germanium (Ge) (Fd-3m), substitutional As on the Ge site at the 90° Shockley partial dislocation, Burgers vector 1/6⟨112⟩, line along ⟨110⟩, glide plane (111), core structure: glide set, with the double-period reconstruction, one defect per 16.1 Å of line by r2SCAN meta-GGA (remark: this method missed its lab check in Si) → dislocation binding energy of the defect with charge +1, positive if attractive 0.22 eV